Formula	Symmetry	Functional	Result
Pb$_{6}$STe$_{2}$Se$_{3}$	C2/m, No. 12	HSE06	average bond length from Te to its 6 closest atoms 3.222 Å; average bond length from Se to its 6 closest atoms 3.100 Å
SnPb5SeTe2S3	Pm	HSE06	average bond length from Te to its 6 closest atoms 3.198 Å; average bond length from S to its 6 closest atoms 3.158 Å